Calculations on NbS8TaW2 (P-6m2) with GFN1-xTB (tight binding) yield a C33 of 89.94 GPa, a C44 of 4.67 GPa and a Poisson's ratio from the Hill-averaged bulk and shear moduli of 0.322.